{"compound": "CoNiSi4", "space_group": "P4/mmm", "method": "r2SCAN meta-GGA", "Co-site Vzz [×10²¹ V/m²]": 0.37, "EFG asymmetry parameter η at the Co site": 0.00, "magnitude of the Co quadrupole coupling constant [MHz]": 3.71, "highest Co NQR frequency [MHz]": 0.795, "Si-site Vzz [×10²¹ V/m²]": -1.14, "EFG asymmetry parameter η at the Si site": 0.94}
{"compound": "inverse Heusler Fe₂NiGa", "method": "r2SCAN meta-GGA", "calculated electronic band gap [eV]": 0.0}
{"compound": "NiRhCm₂O₆", "space_group": "P2₁/c", "method": "r2SCAN+U", "ωp [eV]": 0.97, "RMS Fermi velocity [×10⁵ m/s]": 0.94, "ρ0λ product [×10⁻¹⁶ Ω m²]": 54.2, "ħω_p,min [eV]": 0.87, "maximum plasma frequency [eV]": 1.02, "best-axis ρλ [×10⁻¹⁶ Ω m²]": 46.5}
{"compound": "Cs₂VBr₅Cl", "space_group": "Fmm2", "method": "r2SCAN+U+rVV10 shifted to the HSE06 gap", "calculated blueshift of the absorption onset from the bandgap [eV]": 0.25, "optical absorption edge at 10 μm⁻¹ (direct transitions only) [eV]": 2.15, "coefficient of direct absorption for 589 nm light [per μm]": 5.5, "ideal solar cell efficiency for a 0.5 μm thick absorber with direct absorption only [%]": 21.6}
{"compound": "Pt2AgZn", "space_group": "R-3m", "method": "r2SCAN meta-GGA", "modulus of rigidity (G) [GPa]": 54.9, "Young's modulus E [GPa]": 150, "Poisson coefficient": 0.36, "crystallographic density Dx [g cm⁻³]": 15.3, "bulk modulus of elasticity [GPa]": 179, "Ranganathan–Ostoja-Starzewski anisotropy index": 1.0}
{"compound": "C7H6ClNO", "space_group": "P21/c", "method": "r2SCAN+rVV10", "per-atom electron population of the occupied N(2p) states": 3.2, "occupied N 2p band center relative to the valence band maximum [eV]": -4.36, "per-atom electron population of the occupied Cl(3p) states": 5.1, "occupied Cl 3p band center relative to the valence band maximum [eV]": -3.22}
{"compound": "Mg₅SnO₄(BO₃)₂", "space_group": "C2/m", "method": "r2SCAN meta-GGA", "formation energy from the elements [eV atom⁻¹]": -2.8}
{"compound": "C₂H₅N₄Cl", "space_group": "P2₁", "method": "r2SCAN+rVV10 shifted to the HSE06 gap", "optical absorption edge at 1 μm⁻¹ (direct transitions only) [eV]": 5.26, "calculated blueshift of the absorption onset from the bandgap [eV]": 0.07, "optical absorption edge at 10 μm⁻¹ (direct transitions only) [eV]": 5.34, "coefficient of direct absorption for 589 nm light [per μm]": 0.00, "ideal solar cell efficiency for a 0.5 μm thick absorber with direct absorption only [%]": 0.0}
{"compound": "RbAu₂SbSe₄", "space_group": "I222", "method": "r2SCAN+rVV10", "calculated electronic band gap [eV]": 0.8}
{"compound": "Ti₃Mo₂Au", "space_group": "P4/mmm", "method": "r2SCAN meta-GGA", "N(EF) with SOC [per eV per atom]": 0.91}
{"compound": "La₄Ni₂InB₆", "space_group": "R3̄m", "method": "r2SCAN meta-GGA", "maximum ρλ over the transport axes [×10⁻¹⁶ Ω m²]": 36.4}
{"compound": "La5RuSn2", "space_group": "Pbam", "method": "r2SCAN meta-GGA", "ωp [eV]": 2.01, "RMS Fermi velocity [×10⁵ m/s]": 2.37, "ρ0λ product [×10⁻¹⁶ Ω m²]": 30.8, "ħω_p,min [eV]": 1.84, "maximum plasma frequency [eV]": 2.23, "best-axis ρλ [×10⁻¹⁶ Ω m²]": 23.4}
{"compound": "Ni₈Ga₂Si", "space_group": "C2/m", "method": "r2SCAN meta-GGA", "volume-normalised absorption cross-section of a small spherical particle in water over 400–700 nm [μm²/μm³]": 23, "volume-normalised absorption cross-section of a small spherical particle in water over 700–1350 nm [μm²/μm³]": 4.6}
{"compound": "BaPt₂As₂", "space_group": "C2/m", "method": "r2SCAN meta-GGA", "N(EF) with SOC [per eV per atom]": 0.06}
{"compound": "CsLiSiAs2", "space_group": "Cmme", "method": "r2SCAN + spin-orbit coupling", "valence-band spin splitting [meV]": 0.00, "valence-band spin-splitting constant [eV Å]": 0.00, "energy separation of the spin-split conduction bands [meV]": 0.00, "k-linear conduction-band spin-splitting coefficient [eV Å]": 0.00}
{"compound": "TaNbO4", "space_group": "C2/m", "method": "r2SCAN meta-GGA", "conduction-band effective mass [m_0]": 1.30}